Simulation summary

Calculations on Te on Si's site next to interstitial C in diamond cubic Si (space group Fd-3m) (charge +2, C1 symmetry, local vibrational mode: the 4th highest of 5, mostly of atoms other than the defect's C) with DFT-r2SCAN yield a wave number within the harmonic approximation of 541 cm-1 and a harmonic frequency with ¹³C substituted for ¹²C at the defect C atom of 540 cm-1.

With DFT-PBEsol, we obtain for the band of the antisymmetric Mo-O stretch of O bonded to Mo and Si (mixed with the Si-O stretch of OH bonded to Si; one mode per cell) at the reacting site after the step O-H* + O-MoCl4* → (O)2MoCl3* + HCl (earlier: MoCl5 binds at O-H and loses Cl as HCl) on amorphous SiO2 with 4.1 OH per nm² (1.5 nm² cell) (remark: such values missed their lab check in r2SCAN+rVV10; one small patch, and a learned potential made the glass; the product may have lower forms) a wave number (harmonic) of 948 cm-1.